First-principles data

With r²SCAN+rVV10, we obtain for a Nb_Sb center in α-Sb2Te3 (1 out of 14) a total magnetization of the cell of 2 μ_B and a maximum site-projected spin moment of 1.533 μ_B. Calculations on a neutral O vacancy (site 1 of 8) in TiGeO4 in Cm (36-atom cell, from the pure elements) with optB86b-vdW (remark: doubtful: it includes the strain energy of another functional's geometry) yield a ΔEf of 4.36 eV. With HSE06, we obtain for a N_i (q = 0) center in RuMoNb2 in Fm-3m (pure-element reservoirs, 32-atom supercell) (remark: doubtful: it includes the strain energy of another functional's geometry) a ΔEf of -0.22 eV. Calculations on a Si_P center (3-fold site) in In3B2P2As3 in Cm (1 out of 6) with PBEsol (remark: doubtful: it relaxed to a cell whose proportions differ from the given one's by over 8%) yield a density of states N(E) averaged over approximately EF ± 0.4 eV of 0.125 states/eV per atom. Calculations on Sr4Ta2PN5 in P1 (middle pair) with HSE12s (remark: doubtful: it includes the strain energy of another functional's geometry) yield an E(pair) − E(isolated defects) of -0.665 eV. With PBEsol, we obtain for a neutral Si vacancy (6-fold site) in Sc3Si5 in P31m (24-atom cell) a density of states N(E) averaged over approximately EF ± 0.4 eV of 0.379 states/eV per atom. With PBEsol, we obtain for a Zn_Co center in AgCoBa2N in P4/mmm (1 out of 6) a density of states N(E) averaged over approximately EF ± 0.4 eV of 0.498 states/eV per atom. Calculations on a Fe_Al center (next to 1 Al and 4 Au) in Al6Au2Ba2Si3 in I4mm (1 out of 12) with SevenNet-l3i5 (machine-learned potential) (remark: doubtful: it relaxed to a cell whose proportions differ from the given one's by over 8%) yield a substitution energy of 1.57 eV.